Q: What does DFT (r2SCAN) give for the (11$\bar{2}$0) face of CoAgCu$_2$ [R3m] (3.9 Å slab)?
A: The WF is 4.35 eV.